Ge dangling bond back-bonded to three Ge atoms near the GeO2/Ge(111) interface, 0.8 Å into the Ge from interface 2 / HSE06 (remark: one site in one model; one charge is only metastable; this method failed its lab check on Si and SiC) / vertical level above valence band of Ge (charge +1 to 0) 0.09 eV / relaxation energy after the vertical transition (charge +1 to 0) 0.29 eV / vertical level above valence band of Ge (charge 0 to +1) -0.46 eV / relaxation energy after the vertical transition (charge 0 to +1) 0.25 eV / mass-weighted displacement ΔQ between the charge states (+1/0) 4.3 amu^½ Å